According to OFR2, Ta_{Ca} (next to 6 Ge) in CaInGe (P6_3/mmc, no. 194) (1 in 12) (remark: doubtful: it includes the strain energy of another functional's geometry) has a substitution energy of 3.56 eV.